DFT results

cubic RuAl (space group Pm-3m), Ti_Al + H_i defect complex, CsCl-type, supercell with 108 lattice sites / RPBE on rescaled r2SCAN geometries (remark: not checked against measurements; only an order of magnitude, with no vibrational entropy) / log10 of the equilibrium association constant K = [XY]/([X][Y]) in dilute solution at 100 °C (pair and free-solute concentrations per host atom): 2.5 / log10 of the equilibrium association constant K = [XY]/([X][Y]) in dilute solution at 400 °C (pair and free-solute concentrations per host atom): 1.7
SiH<sub>2</sub>Cl<sub>2</sub> adsorbed on the β-Si<sub>3</sub>N<sub>4</sub>(0001) surface bearing 6.0 Cl and 6.0 NH groups per nm², molecularly adsorbed at 0.67 per nm² / rev-vdW-DF2//r2SCAN+rVV10 (remark: not checked against measurements) / E<sub>slab</sub>+ads − E<sub>slab</sub> − E<sub>ads</sub>,free: -0.22 eV
fluorine substituting for oxygen in amorphous indium gallium zinc oxide (In:Ga:Zn = 2:1:3), O site originally coordinated by two Zn at 1.98 and 2.02 Å and two In at 2.07 and 2.23 Å / DD-PBE0 (remark: a learned potential made the glass; not checked against measurements; one site in one model) / Fermi level, counted upwards from the conduction band minimum, at which the ion takes two electrons and parts into a neutral O vacancy and a distant ion (charge +1): 0.00 eV
rutile SnO<sub>2</sub>, clean (110) surface, ordered monolayer of the alcohol C18H38O (R-OH → RO* + H*, R = octadecyl, H* on a surface anion), 2.33 × 10¹⁴ molecules/cm², 1 per cell / rev-vdW-DF2 (remark: this kind of calculation missed its lab check; sensitive to the slab's thickness) / d<sub>SAM</sub> (top uncoated-surface atom to top adsorbate atom, excl. H): 10.0 angstrom
wurtzite AlN (space group P63mc), Ca on Al's site next to Zn on Al's site, charge 0, spin 1, about C1 symmetry, nucleus: Ca with 5 N at 2.17 to 2.82 Å, part of the defect, 2.23 Å from the atom with the most spin / PBEsol on HSE06 geometries / eQV_zz/h for ⁴³Ca: -2.67 MHz / net unpaired spin inside the atomic Voronoi polyhedron: 0.072 electrons
(001)-oriented polar orthorhombic Hf<sub>0.5</sub>Zr<sub>0.5</sub>O<sub>2</sub> (space group Pca2_1) between short-circuited (110)-oriented molybdenum electrodes, 8-cation-layer monodomain film, cation-ordered, sharp interfaces, bcc Mo electrodes strained to the film lattice, 1/6 excess O per terminal cation at the top interface, P referenced to cubic fluorite and directed toward the top electrode / LDA on r2SCAN+rVV10 geometries (remark: not checked against measurements) / E<sub>⊥</sub> in the film (normal to the film plane, negative if opposing P): 0.3 MV/cm
Si atom inserted into amorphous Zr<sub>41</sub>Si<sub>11</sub>N<sub>48</sub>, relaxation started from the biggest holes in the network, averaged over sites / DFT-r2SCAN (remark: not checked against measurements; a learned potential made the glass; the glass settled further at some sites) / solution energy relative to bulk Si: 0.47 eV
SrO-terminated tetragonal SrTiO<sub>3</sub>(001), hydroxylated and reconstructed, with bridging OH (two Sr each) and lattice OH, plus 6.6 adsorbed HF per nm², reaction HF(g) → HF(surface, split or whole), A = 1.21 nm² per surface cell / HSE06//r2SCAN+rVV10 (remark: not checked against measurements; a rebuilt layer, which a real surface needn't reach) / mean energy change of the reaction on going from zero to this coverage: -1.40 eV / mean ΔE<sub>rxn</sub> from 5.0 nm⁻² up to this coverage: -1.26 eV